Computed values

Calculations on cyclo[C(CH2CH3)(SiI2)CHCHCHCH] adsorbed on Si-terminated CoSi2(111) with r2SCAN+rVV10//rev-vdW-DF2 (remark: the same calculation in rev-vdW-DF2 missed its lab check; some starts fell apart, so it may be short-lived) yield an E_f (vs. CH4(g), SiH4(g), HI(g), H2(g)) of 4.69 eV.

With DFT-r2SCAN, we obtain for F interstitial in amorphous InGaZnO4 (at a site where it rests at charge -1 as a fluoride ion, with F bonded to In at 2.12 Å, Zn at 2.23 Å, In at 2.28 Å, Fermi level at the conduction band minimum, against ½F2) (remark: a learned potential made the glass; not checked against measurements; one site in one model; includes a lasting rearrangement of the glass) a formation energy in charge state -1 of -3.27 eV.

With rev-vdW-DF2, we obtain for SiCl3 on the Si-terminated IrSi(011) surface (axes b < a < c) (remark: this method missed its lab check; some starts fell apart, so it may be short-lived) a formation energy referenced to gas-phase HCl, SiH4 and H2 of -3.93 eV.

With optB88-vdW//rev-vdW-DF2, we obtain for adsorbed SiH on Mo(110) (remark: the same calculation in rev-vdW-DF2 missed its lab check) a ΔE_form (ref. SiH4(g) and H2(g)) of -1.39 eV.

With r2SCAN+rVV10//rev-vdW-DF2, we obtain for adsorbed RhO on Rh(211) (remark: the same calculation in rev-vdW-DF2 missed its lab check; the slab's lower magnetic state isn't used) a ΔE_f (vs. Rh(s), H2O(g), H2(g)) of 0.29 eV.

Calculations on fluorine incorporated in place of oxygen in an amorphous Ga-Zn-O network (Ga-to-Zn ratio of 1 to 5) (at an O site originally bonded to Zn at 1.90 Å, Zn at 1.95 Å, Zn at 1.99 Å, Zn at 2.06 Å, Fermi level at the conduction band minimum, against ½F2 and ½O2) with DD-PBE0 (remark: a learned potential made the glass; not checked against measurements; one site in one model) yield a formation energy in charge state +1 of 0.16 eV.

With HSE06 (relaxed in HSE06), we obtain for an interstitially incorporated N2 molecule in amorphous indium-zinc oxide (In:Zn molar ratio of 2:1) (at a site beside a void where it rests at charge 0 as an N2 molecule, with N bonded to Zn at 2.35 Å, and N bonded to Zn at 2.23 Å, Fermi level at the conduction band minimum, against N2 gas) (remark: a learned potential made the glass; not checked against measurements; without dispersion; one site in one model) a formation energy in charge state 0 of 1.56 eV.

With RPBE//rev-vdW-DF2, we obtain for cyclo[CCCH2CH2CCCH2CH] adsorbed on Ir(211) (remark: the same calculation in rev-vdW-DF2 missed its lab check) a ΔE_form (ref. CH4(g) and H2(g)) of 9.90 eV.

With DFT-HSE06, we obtain for fluorine incorporated in place of oxygen in an amorphous Ga-Zn-O network (Ga-to-Zn ratio of 2 to 1) (at an O site originally bonded to Ga at 1.83 Å, Ga at 1.94 Å, Zn at 2.09 Å, Fermi level at the conduction band minimum, against ½F2 and ½O2) (remark: a learned potential made the glass; not checked against measurements; one site in one model) a formation energy in charge state +1 of -0.33 eV and a formation energy in charge state -1 of 0.70 eV.

With r2SCAN+rVV10//rev-vdW-DF2, we obtain for NbH3Cp adsorbed on Si-terminated NbSi2(10-12) (remark: the same calculation in rev-vdW-DF2 missed its lab check; the surface itself rearranges) a ΔE_f (vs. Nb(s), CH4(g), H2(g)) of 3.16 eV.

With optB88-vdW//rev-vdW-DF2, we obtain for CHCHCCHC adsorbed on Co(0001) (remark: the same calculation in rev-vdW-DF2 missed its lab check) a ΔE_form (ref. CH4(g) and H2(g)) of 5.66 eV.

With RPBE//rev-vdW-DF2, we obtain for SiCl2CH3 adsorbed on Si-terminated ZrSi2(021) (axes c < a < b) (remark: the same calculation in rev-vdW-DF2 missed its lab check) an E_f (vs. CH4(g), SiH4(g), HCl(g), H2(g)) of -1.46 eV.